First-principles data

Compound  Space group  Case  Functional  Remark  Result
ZrRhAs  Pnma  -  PBEsol+DMFT  -  largest lasting magnetic moment of any d shell in the paramagnetic regime 0.000 μB; maximum equal-time d-shell moment 1.188 μB
Cu3 Sn1  No. 194  Ni-on-Sn substitution, site fraction 1/6  PBEsol+DMFT  -  largest lasting magnetic moment of any d shell in the paramagnetic regime 0.196 μB; maximum equal-time d-shell moment 0.982 μB
(110)-oriented Nb8 Rh1 surface  No. 139  13.7 Å thick  PBEsol+DMFT  -  largest lasting magnetic moment of any d shell in the paramagnetic regime 0.146 μB; maximum equal-time d-shell moment 1.775 μB; quasiparticle mass enhancement 1.119
stannite Cu2CdGeSe4  No. 121  Ru-on-Cu substitution, 25% Ru-doped  PBEsol+DMFT  -  largest lasting magnetic moment of any d shell in the paramagnetic regime 1.143 μB; maximum equal-time d-shell moment 1.821 μB
Cu4 Pt3  No. 146  Co-on-Cu substitution (site 1 of 2), site fraction 1/16  PBEsol+DMFT  -  largest lasting magnetic moment of any d shell in the paramagnetic regime 1.594 μB; maximum equal-time d-shell moment 1.878 μB
CuSiO3  Pmma  Ge substituting for Cu, 1 in 6  PBEsol+DMFT  not the ground state  largest lasting magnetic moment of any d shell in the paramagnetic regime 0.866 μB; maximum equal-time d-shell moment 0.939 μB
N1 Ni2 Ti6  No. 12  -  PBEsol+DMFT  -  largest lasting magnetic moment of any d shell in the paramagnetic regime 0.199 μB; maximum equal-time d-shell moment 1.683 μB; quasiparticle mass enhancement 1.246
Cu1 Ni1 O2  No. 12  -  PBEsol+DMFT  -  largest lasting magnetic moment of any d shell in the paramagnetic regime 1.400 μB; maximum equal-time d-shell moment 1.670 μB; quasiparticle mass enhancement 3.715
K3NiO2  P42/mnm  (100) surface, 6.0 Å film  PBEsol+DMFT  -  largest lasting magnetic moment of any d shell in the paramagnetic regime 1.044 μB; maximum equal-time d-shell moment 1.202 μB
Al4 Co1 Ir2 Ni1  No. 123  neutral O at an interstitial site, calculated in a cell of 32 atoms  PBEsol+DMFT  -  largest lasting magnetic moment of any d shell in the paramagnetic regime 0.589 μB; maximum equal-time d-shell moment 1.433 μB
(110)-oriented Fe1 Ni1 Sn2 V2 surface  No. 122  4.1 Å thick  PBEsol+DMFT  -  largest lasting magnetic moment of any d shell in the paramagnetic regime 1.851 μB; maximum equal-time d-shell moment 2.577 μB; quasiparticle mass enhancement 2.423
Fe3 Pd1 Pt2  -  (101) slab, ~10 Å slab cut parallel to the {301} planes of the tetragonal parent structure  PBEsol+DMFT  -  largest lasting magnetic moment of any d shell in the paramagnetic regime 2.857 μB; maximum equal-time d-shell moment 2.976 μB
Au4 Ti1  No. 87  -  PBEsol+DMFT  -  largest lasting magnetic moment of any d shell in the paramagnetic regime 0.347 μB; maximum equal-time d-shell moment 1.686 μB
Fe1 Pd5  -  (010) slab, slab thickness of about 11 Å  PBEsol+DMFT  -  largest lasting magnetic moment of any d shell in the paramagnetic regime 3.027 μB; maximum equal-time d-shell moment 3.131 μB
Ba3 Cu2 O9 Ru1  No. 164  -  PBEsol+DMFT  -  largest lasting magnetic moment of any d shell in the paramagnetic regime 1.304 μB; maximum equal-time d-shell moment 2.027 μB
(0001)-oriented N2 V3 surface  No. 167  4.7 Å thick  PBEsol+DMFT  -  largest lasting magnetic moment of any d shell in the paramagnetic regime 0.345 μB; maximum equal-time d-shell moment 1.801 μB; quasiparticle mass enhancement 1.373